Computed values

Compound  Space group  lab value  Method  Calculated E_gap [eV]
YAlS3  Ama2  -  r²SCAN+rVV10  2.7
tantala (Ta2O5)  C2/m, No. 12  Ta2O5 (phase not stated): band gap = 4.2 eV (300 K)  HSE06+D3  3.9
Zn2(SeO3)Cl2  Pccn  -  r²SCAN+D4  4.6
Rb4Te2O3  P3m1, No. 156  -  HSE06  3.5
KSnF3  Pnma  -  HSE06  4.4
Ag2AlBS4  I-42m  -  HSE06  2.5
NbTiLaO6  Pna21, No. 33  -  r2SCAN  3.4
RbSbPF9  R3m, No. 160  -  HSE06  7.3
LiPSe2  Cc, No. 9  -  HSE06  1.6
scandium oxyfluoride (ScOF)  Pmmn, No. 59  -  HSE06  6.5
Ga2InSe3  Cmcm, No. 63  -  HSE06  1.5
Tl4RbBr5  P4/mmm, No. 123  -  HSE06  2.9